Computed values

Formula  Symmetry  Case  Method  e²qQ/h for ⁶⁹Ga [MHz]  Atomic spin population (Voronoi partitioning) [electrons]
wurtzite GaN  P63mc  N on Ga's site, charge +1, spin 1/2, about C3v symmetry, nucleus: Ga with 4 N at 1.93 to 1.94 Å, 4.9 Å from the atom with the most spin  r²SCAN on HSE06 geometries  5.35  0.001